When rhombohedral ordered MgHf0.5Ti0.5 [R3m] is calculated with DFT-r2SCAN, the reflectivity (450 nm) is 66 %, the reflectivity (550 nm) is 75 %, the reflectivity (633 nm) is 70 % and the reflectivity (650 nm) is 70 %.